Computed values

## RhClI₂ in C2/m, two-dimensional crystal, 2-layer
HSE12s results
electron affinity: 4.21 eV

## Cd₂HgSSe₂ (010) in Cmc2₁, 11.0 Å thick film
TASK results
electron affinity: 3.95 eV

## Bi₂Sb₄STe₈ in Cm, two-dimensional crystal, 1L nanosheet
HSEsol+SOC results
electron affinity: 4.77 eV

## PtN₂ (platinum pernitride), (001)-oriented film, ~12 Å thick, outermost N replaced by As
TM results
electron affinity: 4.40 eV